Relaxed structures from a DFT study of these cases:
- an N vacancy with added 2 H near the interface of pseudomorphic Al0.25Ga0.75N on GaN(0001)
- an N vacancy near the interface of pseudomorphic Al0.25Ga0.75N on GaN(0001)

They can include metastable forms and reference structures, such as a clean host or a free molecule. Learned potentials proposed many of the starting structures, and made any amorphous part.

A periodic cell (Al20Ga140H2N159, charge -1), relaxed in HSE06:
321
Lattice="12.7344 0 0 0 11.0283 0 0 0 25.7721" pbc="T T T"
N 3.183 1.838 0.663
N 6.367 1.841 0.709
N 9.549 1.838 0.664
N 12.733 1.841 0.707
N 1.589 4.595 0.707
N 4.777 4.595 0.709
N 7.957 4.595 0.708
N 11.144 4.594 0.707
N -0.001 7.352 0.662
N 3.183 7.355 0.708
N 6.367 7.353 0.665
N 9.55 7.355 0.708
N 1.593 10.108 0.707
N 4.773 10.109 0.708
N 7.96 10.108 0.709
N 11.139 10.108 0.708
Ga 1.595 0.922 1.329
Ga 4.77 0.922 1.33
Ga 7.963 0.922 1.332
Ga 11.136 0.922 1.33
Ga -0.001 3.676 1.342
Ga 3.183 3.672 1.329
Ga 6.368 3.676 1.345
Ga 9.55 3.671 1.33
Ga 1.586 6.437 1.33
Ga 4.78 6.437 1.33
Ga 7.954 6.436 1.333
Ga 11.146 6.436 1.329
Ga 3.183 9.192 1.343
Ga 6.366 9.185 1.333
Ga 9.549 9.19 1.345
Ga 12.733 9.185 1.328
N 1.593 0.92 3.284
N 4.775 0.92 3.285
N 7.96 0.919 3.288
N 11.139 0.919 3.287
N 0 3.676 3.293
N 3.185 3.675 3.285
N 6.37 3.676 3.295
N 9.551 3.674 3.286
N 1.591 6.436 3.286
N 4.779 6.436 3.285
N 7.958 6.434 3.289
N 11.144 6.433 3.285
N -0.001 9.188 3.283
N 3.185 9.192 3.293
N 6.367 9.188 3.289
N 9.55 9.188 3.296
Ga 0 1.836 3.923
Ga 3.185 1.837 3.924
Ga 6.367 1.837 3.928
Ga 9.549 1.839 3.929
Ga 1.594 4.596 3.923
Ga 4.778 4.597 3.923
Ga 7.962 4.595 3.929
Ga 11.142 4.596 3.925
Ga 9.552 7.35 3.929
Ga 3.187 7.354 3.922
Ga 6.369 7.353 3.931
Ga 12.732 7.353 3.926
Ga 1.59 10.108 3.922
Ga 4.777 10.111 3.928
Ga 7.959 10.109 3.929
Ga 11.143 10.107 3.924
N 0 1.834 5.876
N 3.186 1.836 5.872
N 6.367 1.838 5.882
N 9.547 1.84 5.88
N 1.597 4.598 5.875
N 4.783 4.598 5.874
N 7.964 4.594 5.883
N 11.144 4.594 5.877
N 9.554 7.348 5.883
N 3.191 7.357 5.873
N 6.372 7.353 5.883
N 12.731 7.353 5.876
N 1.591 10.106 5.874
N 4.778 10.112 5.881
N 7.96 10.108 5.882
N 11.142 10.104 5.876
Ga 1.596 0.915 6.511
Ga 4.775 0.921 6.525
Ga 7.957 0.918 6.524
Ga 11.137 0.913 6.511
Ga 0.003 3.675 6.513
Ga 3.193 3.674 6.507
Ga 6.371 3.677 6.524
Ga 9.556 3.676 6.527
Ga 1.595 6.443 6.505
Ga 4.779 6.434 6.519
Ga 7.962 6.432 6.526
Ga 11.145 6.428 6.527
Ga 0.001 9.19 6.521
Ga 3.185 9.194 6.521
Ga 6.368 9.191 6.525
Ga 9.551 9.185 6.524
N 1.599 6.457 8.447
N 1.599 0.913 8.456
N 4.772 0.925 8.476
N 7.954 0.916 8.474
N 11.129 0.906 8.454
N 0.012 3.672 8.464
N 3.202 3.673 8.451
N 6.374 3.677 8.477
N 9.562 3.676 8.48
N 4.78 6.435 8.469
N 7.963 6.431 8.476
N 11.149 6.42 8.48
N 0.001 9.189 8.471
N 3.185 9.201 8.473
N 6.366 9.192 8.476
N 9.548 9.178 8.476
Ga 3.175 1.844 9.118
Ga 6.365 1.838 9.121
Ga 9.548 1.833 9.114
Ga 12.729 1.814 9.076
Ga 1.619 4.617 9.06
Ga 4.78 4.598 9.117
Ga 7.968 4.594 9.122
Ga 11.16 4.583 9.132
Ga 9.558 7.339 9.127
Ga 0.002 7.351 9.118
Ga 3.192 7.363 9.108
Ga 6.372 7.353 9.117
Ga 1.588 10.114 9.124
Ga 4.777 10.117 9.12
Ga 7.959 10.106 9.121
Ga 11.14 10.101 9.114
N 12.707 1.782 11.002
N 1.646 4.652 10.978
N 6.357 1.839 11.073
N 9.536 1.829 11.057
N 3.158 1.855 11.071
N 4.782 4.606 11.07
N 7.974 4.592 11.07
N 11.189 4.554 11.106
N -0.001 7.345 11.065
N 9.564 7.321 11.075
N 3.206 7.38 11.055
N 6.376 7.357 11.066
N 1.58 10.118 11.077
N 4.778 10.13 11.071
N 7.957 10.102 11.073
N 11.134 10.086 11.059
Ga 0.097 3.622 11.599
Ga 1.557 0.935 11.742
Ga 4.752 0.941 11.718
Ga 7.949 0.915 11.718
Ga 11.118 0.895 11.707
Ga 3.172 3.701 11.712
Ga 6.372 3.682 11.705
Ga 9.56 3.658 11.736
Ga 4.782 6.446 11.712
Ga 7.961 6.427 11.72
Ga 1.614 6.461 11.691
Ga 3.18 9.215 11.705
Ga 6.361 9.194 11.716
Ga 9.549 9.165 11.709
Ga 12.726 9.179 11.721
Ga 11.16 6.399 11.752
H 0.795 3.402 13.015
N 11.005 0.834 13.644
N 6.341 3.684 13.65
N 1.647 6.579 13.637
N 3.175 9.267 13.649
N 7.938 0.919 13.676
N 1.52 0.999 13.694
N 4.701 0.974 13.676
N 9.451 3.612 13.67
N 3.193 3.686 13.681
N 7.911 6.445 13.677
N 11.163 6.376 13.691
N 4.812 6.477 13.673
N 9.52 9.138 13.652
N 12.716 9.134 13.677
N 6.345 9.167 13.675
H 0.12 4.73 14.213
Al 9.509 1.815 14.268
Al 3.113 1.871 14.277
Ga 6.335 1.851 14.29
Ga 12.487 2.009 14.265
Ga 4.782 4.619 14.297
Ga 7.931 4.593 14.295
Ga 1.692 4.75 14.315
Ga 9.562 7.298 14.288
Al 12.732 7.307 14.267
Ga 3.22 7.441 14.287
Al 6.37 7.365 14.278
Ga 7.952 10.094 14.287
Ga 11.113 10.063 14.286
Ga 1.544 10.158 14.286
Ga 4.764 10.152 14.29
Ga 11.187 4.344 14.357
N 3.17 1.847 16.178
N 9.533 1.831 16.174
N 0 7.341 16.173
N 6.365 7.359 16.177
N 1.612 10.095 16.248
N 7.981 10.089 16.25
N 6.354 1.879 16.252
N 12.72 1.868 16.282
N 1.599 4.588 16.289
N 4.808 4.589 16.257
N 7.914 4.579 16.259
N 11.139 4.574 16.33
N 3.19 7.407 16.252
N 9.543 7.382 16.252
N 4.741 10.105 16.25
N 11.101 10.081 16.252
Ga 1.575 0.93 16.837
Ga 4.753 0.934 16.848
Ga 7.953 0.921 16.846
Ga 11.126 0.919 16.846
Al 12.732 3.68 16.841
Ga 11.142 6.429 16.846
Al 3.175 9.206 16.844
Ga 6.359 9.188 16.848
Al 9.542 9.183 16.843
Ga 12.727 9.176 16.839
Ga 3.193 3.67 16.868
Al 6.361 3.681 16.852
Ga 9.531 3.659 16.867
Ga 1.59 6.45 16.86
Ga 4.78 6.448 16.852
Ga 7.949 6.436 16.851
N 0.004 3.681 18.75
N 6.361 3.678 18.748
N 3.179 9.197 18.742
N 9.542 9.189 18.742
N 1.623 0.939 18.813
N 4.737 0.941 18.812
N 7.981 0.937 18.811
N 11.098 0.935 18.816
N 3.189 3.638 18.828
N 9.536 3.633 18.83
N 1.56 6.461 18.821
N 4.804 6.456 18.814
N 7.921 6.452 18.815
N 11.172 6.46 18.819
N 6.36 9.155 18.811
N 12.73 9.154 18.807
Al 3.178 1.837 19.413
Ga 6.361 1.847 19.41
Al 9.542 1.834 19.414
Ga 12.729 1.847 19.398
Ga 1.585 4.595 19.408
Ga 4.78 4.595 19.416
Ga 7.946 4.592 19.415
Ga 11.146 4.592 19.397
Ga 3.182 7.367 19.411
Al 6.364 7.355 19.41
Ga 9.548 7.36 19.409
Al 12.729 7.356 19.41
Ga 1.591 10.11 19.405
Ga 4.763 10.11 19.408
Ga 7.96 10.106 19.407
Ga 11.13 10.104 19.404
N 3.18 1.839 21.306
N 9.545 1.836 21.306
N 6.364 7.355 21.303
N 12.732 7.354 21.304
N 6.363 1.877 21.373
N 12.73 1.875 21.368
N 1.558 4.579 21.373
N 4.806 4.58 21.377
N 7.921 4.579 21.377
N 11.171 4.577 21.368
N 3.183 7.393 21.374
N 9.546 7.391 21.373
N 1.62 10.091 21.37
N 4.74 10.093 21.371
N 7.987 10.091 21.371
N 11.106 10.089 21.37
Ga 1.593 0.924 21.966
Ga 4.764 0.925 21.97
Ga 7.962 0.923 21.971
Ga 11.133 0.923 21.965
Ga 3.18 3.67 21.969
Al 6.364 3.677 21.974
Ga 9.549 3.668 21.966
Al 12.731 3.677 21.965
Ga 1.582 6.439 21.968
Ga 4.78 6.441 21.971
Ga 7.948 6.439 21.97
Ga 11.147 6.437 21.965
Al 3.18 9.193 21.97
Ga 6.364 9.184 21.969
Al 9.547 9.191 21.97
Ga 12.731 9.183 21.968
N 1.623 0.94 23.927
N 4.739 0.939 23.929
N 7.99 0.939 23.93
N 11.106 0.939 23.927
N 3.182 3.638 23.929
N 9.548 3.637 23.927
N 6.365 3.676 23.869
N 12.732 3.677 23.863
N 1.556 6.454 23.928
N 4.808 6.455 23.93
N 7.922 6.454 23.93
N 11.175 6.454 23.927
N 3.181 9.192 23.866
N 6.365 9.152 23.928
N 9.548 9.191 23.866
N 12.732 9.152 23.928
Al 3.181 1.839 24.535
Ga 6.365 1.843 24.528
Al 9.549 1.839 24.535
Ga 12.732 1.844 24.524
Ga 1.585 4.594 24.524
Ga 4.778 4.594 24.527
Ga 7.954 4.593 24.526
Ga 11.145 4.593 24.524
Ga 3.181 7.359 24.526
Al 6.366 7.354 24.538
Ga 9.549 7.358 24.526
Al 12.732 7.353 24.534
Ga 1.593 10.108 24.525
Ga 4.769 10.108 24.527
Ga 7.961 10.107 24.527
Ga 11.136 10.108 24.526

A periodic cell (Al20Ga140H2N159, charge -2, net moment 1 μB), relaxed in HSE06:
321
Lattice="12.7344 0 0 0 11.0283 0 0 0 25.7721" pbc="T T T"
N -0.001 1.839 0.705
N 3.183 1.837 0.659
N 6.367 1.839 0.707
N 9.55 1.837 0.661
N 1.589 4.593 0.705
N 4.777 4.593 0.706
N 7.957 4.593 0.707
N 11.144 4.593 0.705
N -0.001 7.351 0.659
N 3.182 7.353 0.706
N 6.367 7.351 0.663
N 9.55 7.353 0.707
N 1.593 10.107 0.704
N 4.773 10.107 0.705
N 7.96 10.107 0.708
N 11.14 10.107 0.708
Ga 1.596 0.92 1.332
Ga 4.77 0.921 1.333
Ga 7.964 0.921 1.335
Ga 11.137 0.921 1.334
Ga -0.001 3.675 1.346
Ga 3.183 3.669 1.332
Ga 6.368 3.675 1.348
Ga 9.551 3.669 1.334
Ga 1.586 6.435 1.333
Ga 4.78 6.435 1.333
Ga 7.955 6.434 1.336
Ga 11.147 6.434 1.333
Ga -0.001 9.183 1.333
Ga 3.183 9.189 1.345
Ga 6.367 9.184 1.334
Ga 9.55 9.188 1.349
N 1.598 0.916 3.286
N 4.779 0.917 3.287
N 7.967 0.917 3.29
N 11.144 0.917 3.29
N 0.004 3.672 3.296
N 3.189 3.671 3.287
N 6.374 3.673 3.298
N 9.557 3.671 3.289
N 1.593 6.431 3.288
N 4.782 6.431 3.288
N 7.963 6.43 3.292
N 11.149 6.429 3.288
N 0.003 9.183 3.288
N 3.188 9.187 3.295
N 6.372 9.185 3.289
N 9.555 9.185 3.299
Ga 0.005 1.833 3.93
Ga 3.189 1.834 3.93
Ga 6.373 1.833 3.931
Ga 9.556 1.837 3.938
Ga 1.597 4.592 3.929
Ga 4.781 4.592 3.928
Ga 7.968 4.591 3.936
Ga 11.147 4.591 3.933
Ga 0.002 7.347 3.936
Ga 3.188 7.348 3.928
Ga 6.373 7.349 3.934
Ga 9.558 7.345 3.936
Ga 1.595 10.105 3.928
Ga 4.781 10.106 3.929
Ga 7.964 10.106 3.932
Ga 11.148 10.105 3.931
N 0.008 1.831 5.883
N 3.193 1.831 5.88
N 6.377 1.833 5.885
N 9.559 1.838 5.891
N 1.602 4.589 5.882
N 4.788 4.59 5.881
N 7.975 4.588 5.892
N 11.153 4.588 5.886
N 0.003 7.343 5.888
N 3.192 7.347 5.881
N 6.378 7.348 5.886
N 9.563 7.342 5.892
N 1.598 10.101 5.88
N 4.784 10.105 5.883
N 7.968 10.105 5.887
N 11.15 10.102 5.884
Ga 1.601 0.911 6.52
Ga 4.785 0.914 6.524
Ga 7.969 0.915 6.529
Ga 11.15 0.912 6.526
Ga 0.009 3.67 6.528
Ga 3.196 3.669 6.518
Ga 6.38 3.671 6.527
Ga 9.569 3.674 6.545
Ga 1.6 6.428 6.522
Ga 4.785 6.428 6.522
Ga 7.969 6.427 6.529
Ga 11.152 6.417 6.544
Ga 0.007 9.182 6.525
Ga 3.192 9.185 6.522
Ga 6.376 9.186 6.526
Ga 9.559 9.182 6.528
N 1.61 0.905 8.467
N 4.791 0.913 8.477
N 7.973 0.914 8.482
N 11.149 0.908 8.474
N 0.021 3.663 8.477
N 3.206 3.666 8.465
N 6.388 3.671 8.482
N 9.584 3.676 8.504
N 1.603 6.431 8.47
N 4.789 6.427 8.473
N 7.97 6.426 8.481
N 11.156 6.404 8.502
N 0.01 9.178 8.477
N 3.196 9.185 8.475
N 6.378 9.186 8.479
N 9.56 9.176 8.482
Ga 0.016 1.823 9.113
Ga 3.195 1.831 9.111
Ga 6.381 1.832 9.121
Ga 9.566 1.834 9.127
Ga 1.613 4.588 9.109
Ga 4.79 4.59 9.114
Ga 7.982 4.59 9.127
Ga 0.009 7.34 9.123
Ga 3.196 7.345 9.111
Ga 6.379 7.347 9.116
Ga 9.565 7.335 9.127
Ga 1.6 10.1 9.117
Ga 4.786 10.105 9.117
Ga 7.97 10.104 9.121
Ga 11.154 10.099 9.117
Ga 11.191 4.567 9.191
N 0.018 1.782 11.04
N 1.651 4.605 11.034
N 3.194 1.83 11.062
N 6.379 1.834 11.076
N 9.562 1.838 11.077
N 4.801 4.596 11.066
N 7.985 4.595 11.079
N 0.003 7.337 11.073
N 9.559 7.332 11.077
N 3.204 7.352 11.06
N 6.377 7.354 11.069
N 1.599 10.087 11.07
N 4.787 10.112 11.072
N 7.964 10.11 11.076
N 11.148 10.086 11.066
N 11.231 4.544 11.173
Ga 1.603 0.898 11.707
Ga 4.781 0.921 11.712
Ga 7.974 0.923 11.72
Ga 11.152 0.901 11.702
Ga 3.207 3.673 11.704
Ga 6.386 3.677 11.702
Ga 9.584 3.677 11.741
Ga 1.608 6.43 11.697
Ga 4.786 6.432 11.708
Ga 7.962 6.431 11.719
Ga 11.154 6.406 11.74
Ga 0.004 9.17 11.716
Ga 3.194 9.184 11.7
Ga 6.373 9.19 11.713
Ga 9.555 9.178 11.701
Ga 0.168 3.581 11.886
N 11.08 0.873 13.649
N 6.337 3.684 13.649
N 1.596 6.502 13.644
N 3.192 9.201 13.647
N 9.515 9.208 13.648
N 1.629 0.903 13.667
N 4.743 0.946 13.673
N 7.984 0.96 13.681
N 3.204 3.644 13.663
N 9.459 3.678 13.687
N 4.804 6.46 13.671
N 7.893 6.467 13.68
N 11.085 6.517 13.685
N 12.726 9.135 13.676
N 6.358 9.172 13.676
Ga 12.712 1.87 14.195
Ga 1.537 4.586 14.181
H 12.639 4.813 14.231
Al 3.168 1.843 14.262
Ga 6.36 1.855 14.287
Al 9.569 1.865 14.27
H 11.719 3.178 14.26
Ga 4.759 4.605 14.288
Ga 7.898 4.614 14.296
Al 12.717 7.316 14.267
Ga 3.186 7.368 14.278
Al 6.347 7.37 14.276
Ga 9.496 7.394 14.296
Ga 1.583 10.092 14.283
Ga 4.766 10.124 14.286
Ga 7.947 10.137 14.286
Ga 11.129 10.086 14.279
Ga 10.997 4.679 14.43
N 3.176 1.839 16.162
N 0.004 1.877 16.22
N 6.354 1.884 16.25
N 9.541 1.854 16.174
N 1.546 4.563 16.208
N 4.784 4.587 16.249
N 12.712 7.348 16.171
N 3.168 7.391 16.243
N 6.346 7.365 16.175
N 1.611 10.089 16.245
N 4.731 10.099 16.248
N 7.971 10.108 16.249
N 11.098 10.094 16.246
N 7.889 4.592 16.261
N 9.516 7.413 16.261
N 11.083 4.626 16.378
Ga 1.583 0.93 16.825
Ga 4.755 0.931 16.841
Ga 7.957 0.938 16.842
Ga 11.139 0.937 16.82
Ga 3.154 3.671 16.825
Al 6.338 3.685 16.848
Al 12.697 3.69 16.808
Ga 1.566 6.42 16.816
Ga 4.762 6.444 16.844
Al 3.169 9.192 16.838
Ga 6.353 9.194 16.846
Al 9.532 9.21 16.847
Ga 12.723 9.181 16.836
Ga 9.496 3.672 16.886
Ga 7.928 6.45 16.855
Ga 11.116 6.479 16.885
N 6.347 3.682 18.743
N 12.717 3.682 18.722
N 3.172 9.194 18.734
N 9.535 9.203 18.742
N 1.614 0.942 18.796
N 4.731 0.942 18.804
N 7.977 0.945 18.806
N 11.098 0.946 18.794
N 3.167 3.642 18.796
N 9.517 3.638 18.84
N 1.544 6.453 18.791
N 4.793 6.457 18.806
N 7.91 6.46 18.816
N 11.157 6.478 18.838
N 6.354 9.159 18.807
N 12.723 9.159 18.802
Al 3.169 1.843 19.396
Al 9.539 1.838 19.41
Ga 6.353 1.851 19.406
Ga 12.723 1.854 19.391
Ga 1.566 4.593 19.392
Ga 4.76 4.595 19.402
Ga 7.928 4.599 19.42
Ga 11.132 4.599 19.392
Ga 3.165 7.361 19.397
Al 6.35 7.359 19.408
Ga 9.531 7.375 19.419
Al 12.727 7.361 19.407
Ga 1.587 10.113 19.397
Ga 4.754 10.111 19.403
Ga 7.95 10.115 19.407
Ga 11.127 10.115 19.399
N 3.174 1.842 21.29
N 9.542 1.837 21.3
N 6.355 7.357 21.298
N 12.729 7.357 21.298
N 6.357 1.879 21.366
N 12.725 1.879 21.357
N 1.548 4.58 21.358
N 4.795 4.58 21.364
N 7.912 4.582 21.377
N 11.165 4.58 21.361
N 3.172 7.393 21.36
N 9.537 7.396 21.376
N 1.615 10.095 21.36
N 4.733 10.094 21.364
N 7.98 10.095 21.368
N 11.102 10.094 21.362
Ga 1.59 0.928 21.961
Ga 4.757 0.927 21.965
Ga 7.957 0.927 21.97
Ga 11.129 0.926 21.965
Ga 3.171 3.67 21.963
Al 6.354 3.679 21.971
Ga 9.542 3.671 21.963
Al 12.724 3.68 21.961
Ga 1.576 6.439 21.965
Ga 4.771 6.441 21.965
Ga 7.939 6.443 21.973
Ga 11.142 6.441 21.962
Al 3.173 9.193 21.964
Ga 6.357 9.186 21.968
Al 9.542 9.197 21.97
Ga 12.726 9.186 21.965
N 1.621 0.941 23.919
N 4.735 0.94 23.922
N 7.988 0.941 23.926
N 11.104 0.94 23.923
N 3.177 3.637 23.921
N 9.545 3.637 23.922
N 6.36 3.677 23.863
N 12.729 3.677 23.856
N 1.552 6.453 23.922
N 4.804 6.455 23.923
N 7.918 6.455 23.928
N 11.172 6.455 23.921
N 3.178 9.191 23.858
N 6.362 9.152 23.925
N 9.546 9.194 23.863
N 12.729 9.152 23.922
Al 3.178 1.839 24.534
Ga 6.362 1.844 24.528
Al 9.547 1.84 24.535
Ga 12.73 1.845 24.525
Ga 1.581 4.593 24.525
Ga 4.773 4.594 24.527
Ga 7.949 4.593 24.527
Ga 11.142 4.594 24.524
Ga 3.178 7.358 24.526
Al 6.362 7.354 24.538
Ga 9.547 7.359 24.527
Al 12.729 7.353 24.533
Ga 1.591 10.108 24.525
Ga 4.765 10.108 24.526
Ga 7.959 10.108 24.529
Ga 11.134 10.109 24.528
